V2PdAuS4 (P-31m)
functional: GGA-PBEsol
calculated band gap Eg: 0.00 eV

TaPtS4 (P2/m, #10)
functional: r²SCAN+D3(BJ)
average DOS within approximately ±0.2 eV of the Fermi level: 0.530 states/eV per atom

MoP2 (Cmc21)
functional: GGA-PBEsol
speed of sound (shear waves, polycrystal): 4.726 km/s
Debye characteristic temperature from elastic data: 639.9 K

Pb4GeS4Se (R3m, #160)
functional: r²SCAN
direction-averaged hole mass mh (harmonic mean): 0.159 m_e

LaZrP2 (R-3m, #166)
functional: HSE
average DOS within approximately ±0.2 eV of the Fermi level: 0.330 states/eV per atom
mean Fermi velocity ⟨vF⟩: 7.333 10⁵ m/s

BaPtIrGa2 (I-4m2)
functional: GGA-PBEsol
V/N: 20.4 Å³/atom

Rb3VSeTe3 (R3m)
functional: GGA-PBEsol
calculated min. direct gap: 0.691 eV

MgNi4Ga3 (R-3m, #166), at 8 GPa
functional: GGA-PBEsol
lattice constant a: 4.038 Å
c: 19.76 Å
density: 8.359 g/cm³
average nearest-neighbor distance: 2.418 Å

TaIr2 (Cmmm, #65)
functional: PET-OMat-S (machine-learned potential)
heat of formation: -0.65 eV per atom

UNiP2 (P4/nmm, #129), +1.5% biaxial strain in the (001) plane
functional: PET-OMat-S (machine-learned potential)
strain energy: 4.645 meV/atom
average in-plane normal stress (+ tensile, − compressive): 2.953 GPa

La2CuIrAs2O2 (P-4m2, #115), -4.5% biaxial strain in the (001) plane, other dimensions held
functional: GGA-PBEsol
average DOS within approximately ±0.2 eV of the Fermi level: 0.488 states/eV per atom
strain energy: 59.88 meV/atom
average in-plane normal stress (+ tensile, − compressive): -13.01 GPa

Zr2TiSi2 (P4/mbm, #127)
functional: PET-OMAD-S (machine-learned potential)
Voigt–Reuss–Hill shear modulus: 70.98 GPa
isotropic Young's modulus in the Voigt–Reuss–Hill (VRH) scheme: 180.0 GPa
C11: 209.4 GPa
C12: 90.44 GPa
C13: 97.57 GPa
C33: 175.2 GPa

Cs2PdS2 (Cmc21), -2.4% biaxial strain in the (100) plane
functional: GGA-PBEsol
V/N: 27.8 Å³/atom

Fe2NiB (Pnma, #62)
functional: GGA-PBEsol
longest B bond length in the first coordination shell: 2.223 Å

Sm2FeGe4 (Amm2, #38)
functional: HSE
calculated band gap Eg: 0.00 eV

bismuth selenide bromide (BiSeBr) (P63mc, #186)
functional: HSE06+D3
calculated band gap Eg: 1.96 eV
observed: BiSeBr (Pnma): optical gap 1.54 eV (light polarised E perpendicular to c)

bismuth monotelluride (BiTe) (F-43m, #216)
functional: WC
remark: doubtful: it includes the strain energy of another functional's geometry
energy relative to the rock-salt phase: 337.1 meV/atom

CdGe4Se5 (I4/mmm, #139)
functional: r²SCAN
heat of formation: -0.24 eV per atom

SnPtS2Te2 (Imm2, #44)
functional: HSE
remark: doubtful
calculated band gap Eg: 0.24 eV

InGeSb (P63mc, #186)
functional: r²SCAN
density: 6.466 g/cm³
average nearest-neighbor distance: 2.859 Å
lattice constant a: 4.090 Å
c: 10.96 Å
average distance from the Ge site to its 6 nearest neighbors: 2.896 Å

Ti3TaTl2C2 (P3m1), at 1.5 GPa
functional: optB86b-vdW
average DOS within approximately ±0.2 eV of the Fermi level: 0.383 states/eV per atom

Ti4Ir3 (R-3, #148)
functional: optPBE-vdW
average DOS within approximately ±0.4 eV of the Fermi level: 1.018 states/eV per atom

fluorite-type plumbic oxide
functional: GW (G0W0 from PBEsol)
calculated band gap Eg: 0.00 eV
observed: PbO2 (β, P42/mnm): optical gap 1.7 eV

PbZn3Se3Te (Imm2), on the lattice of CdZn3Se3Te
functional: HSE
average nearest-neighbor distance: 2.517 Å
average distance from the Pb site to its 4 nearest neighbors: 2.852 Å